Calculated properties

formula & symmetry & system & functional & remark & result \\
\hline
BaMgHg2Al2 & P-3m1 & - & r2SCAN & - & ΔE$_f$ -0.30 eV per atom \\
Mg3Cd3Se2Te4 & P3m1 & - & r2SCAN & - & computed energy band gap 1.48 eV \\
CdGe3C2 & P3m1 & at 5 GPa & r2SCAN & - & minimum optical phonon frequency ω$_{min}$ at the Γ point (imaginary modes negative) 63.49 cm⁻¹ \\
YCuAl$_5$ & P4/mmm & - & SevenNet-l3i5 (machine-learned potential) & - & volume 18.1 A^3/atom \\
ordered Ga$_{0.5}$Al$_{0.5}$Te & Pnma & - & PET-OMat-S (machine-learned potential) & without LO-TO splitting & maximum zone-center phonon frequency (no LO-TO splitting) 349 cm⁻¹ \\
ordered Sc$_{0.5}$Al$_{0.5}$N & C2/m & - & r2SCAN & - & volume 11.6 A^3/atom \\
Sc$_2$GaC & R3m & - & HSE06 & - & computed energy band gap 0.00 eV \\
GaAl$_2$P$_3$ & I-4m2 & external pressure of 2 GPa & PBEsol & without LO-TO splitting & maximum zone-center phonon frequency (no LO-TO splitting) 458 cm⁻¹ \\
MgHfNiPd & Cmm2 & - & optB88-vdW & - & computed energy band gap 0.00 eV \\
Ba3MgAg2 & P4/mmm & - & PET-MAD-S 1.6 (machine-learned potential) & - & K$_0$ 25 GPa \\
Ba2Zn3 & Immm & - & MACE-MPA-0 (machine-learned potential) & - & volume 30.6 A^3/atom \\
LuTaN$_2$O & Ima2 & - & SG4 & - & CBM effective mass 0.45 m0 \\
Ta$_2$V$_3$ & Fmmm & external pressure of 8 GPa & r2SCAN & - & computed energy band gap 0.00 eV \\
ordered Cs$_{0.5}$Rb$_{1.5}$S & P-4m2 & - & rMS-RPBEl & - & harmonic average of the effective mass of holes over crystal directions 2.895 m0 \\
CsAlH2 & Cmcm & - & PBEsol & - & volume 22.8 A^3/atom \\
CsH$_2$N & Cm & - & r2SCAN & - & minimum optical phonon frequency ω$_{min}$ at the Γ point (imaginary modes negative) 69.33 cm⁻¹; mean electronic dielectric constant ε$_∞$ 2.676; polarization-averaged long-wavelength refractive index 1.636 \\
SrPd2Al & Pmmn & - & PET-OMat-S (machine-learned potential) & - & K$_0$ 51 GPa \\
Ta$_3$WO$_6$ & R3 & - & r2SCAN+D3(BJ)-ATM & - & volume 11.2 A^3/atom \\
AgCu$_2$SbTe$_4$ & I-42m & - & r2SCAN+SOC & - & N(E) within ~0.2 eV of E$_F$ 0.173 states/eV per atom \\
NbRhSi & F-43m & - & PBEsol & - & ΔE$_f$ -0.67 eV per atom \\
K2FBr & R-3m & - & r2SCAN & - & minimum optical phonon frequency ω$_{min}$ at the Γ point (imaginary modes negative) 102.8 cm⁻¹ \\
TiAl$_5$Mo$_3$Ni$_3$ & Cmm2 & - & MACE-MPA-0 (machine-learned potential) & - & volume 13.8 A^3/atom \\
CdBeZn$_2$O$_4$ & I-42m & - & r2SCAN & - & harmonic average of the effective mass of holes over crystal directions 0.723 m0 \\
BeCuGaS3 & Cm & - & PBEsol & - & volume 16.8 A^3/atom \\
MgZnGeS4 & I-4 & on the lattice of CdZnGeS4 & DD-RSH-CAM & - & computed E$_g$^dir 4.121 eV \\
NiCu & Pmmn & - & HISS & - & computed energy band gap 0.00 eV \\
Pt$_2$PdCu$_3$ & P4/mmm & - & EAM (force field) & doubtful: it relaxed to a cell whose proportions differ from the given one's by over 8% & K$_0$ 172 GPa \\
MgGaTlSe$_2$Te$_2$ & C2 & - & r2SCAN & - & average nearest-neighbor distance at the 4-coordinate Tl site 2.786 Å \\
LiSi2P3 & Imm2 & - & SevenNet-l3i5 (machine-learned potential) & - & K$_0$ 72 GPa \\
Lu3TeS2 & P-3m1 & - & r2SCAN & - & volume 21.8 A^3/atom \\
MgZnSn2As4 & I-4 & - & PET-OMAD-S (machine-learned potential) & - & S-wave velocity of the polycrystalline material 2.204 km/s; θ$_D$^el 246.7 K \\
BaCdGa$_3$ & I-4m2 & - & r2SCAN & - & volume 23.7 A^3/atom \\